1. Y2ZrCu (P4/mmm): r2SCAN meta-GGA bulk modulus 65 GPa
2. Co2PtSi2 (P4/mbm): r2SCAN meta-GGA bulk modulus 236 GPa
3. CuAuSn (I4/mmm): r2SCAN meta-GGA bulk modulus 104 GPa
4. Ca2ScPt3Si4 (P-4m2): r2SCAN meta-GGA bulk modulus 118 GPa